DFT results

## WSi2 (C11b), (112)[1-10] symmetric tilt GB, As on Si site, substituting on the most open Si site, one solute atom per 0.82 nm²
r2SCAN results
remark: not checked against measurements
segregation energy relative to a substitutional site in bulk WSi2 (negative = favorable segregation): -0.40 eV

## P substituting for W at the coincidence interface of tetragonal WSi2(110) with Si-terminated 3C-SiC(111), one solute atom per 0.71 nm², matched at 4:9 surface cells, rotated by 0.2°, SiC strained by -1.7% and -2.5%
r2SCAN results
remark: not checked against measurements; an idealized interface, with no sites tried inside the SiC
energy change on moving the solute from a substitutional site in bulk WSi2 to the most stable segregation site: -3.38 eV

## B substituting for Si at the coincidence interface of tetragonal WSi2(110) with N-terminated TiN(111), one solute atom per 0.71 nm², matched at 4:9 surface cells, rotated by 0.2°, TiN strained by 1.2% and 0.4%
r2SCAN results
remark: not checked against measurements; an idealized interface, with no sites tried inside the TiN
energy change on moving the solute from a substitutional site in bulk WSi2 to the most stable segregation site: -1.56 eV